Computed values

compound  space group  case  theory  mass-weighted displacement ΔQ between the charge states (+1/0) [amu^½ Å]  largest displacement of an atom between the charge states (+1/0) [Å]
wurtzite zinc monoxide  P63mc  Ni dopant on a Zn site (NiZn), total magnetization (μB): 3 for q = +1, 2 for q = 0  DFT-r2SCAN  1.61  0.18